Computed values

According to r²SCAN+rVV10, the (100) surface of SrY2Se4 (space group Pnma) has a valence band maximum below the vacuum level of 5.06 eV.
According to DFT (r2SCAN), the (100) Cd2ZnO3 surface (space group #44) has a valence band maximum below the vacuum level of 5.75 eV.
According to DFT (r2SCAN), the (100) PbLa2Te4 surface (space group #122) has a valence band maximum below the vacuum level of 4.90 eV.
At the r²SCAN+rVV10 level, the (101) surface of Nd3TaO7 (space group Cmcm) (remark: 4f levels left out) shows a valence band maximum below the vacuum level of 6.10 eV.
According to r²SCAN+rVV10, the (001) CrSeBr surface (space group #59) has a valence band maximum below the vacuum level of 6.27 eV.